Within RPBE on r2SCAN geometries, vacancy-mediated migration of vanadium in Mo$_{3}$Al (space group No. 223) (substitutional on the Mo site, paired with V_Mo) (remark: not checked against measurements; an upper bound; activation energies built on it missed their lab check) is found to have a migration barrier (in all three dimensions) of 3.05 eV and a top of the highest hop in which the guest moves (above the lowest guest-vacancy pair) of 2.84 eV.